DFT results

formula; symmetry; method; calculated band gap [eV]
VAlC2; P6_3mc, hexagonal; HSE06 hybrid DFT; 1.2